Computed values

Within LAK, tetragonal intermetallic LaSn2Pb (space group P4/mmm) is found to have a computed E_gap of 0.0 eV.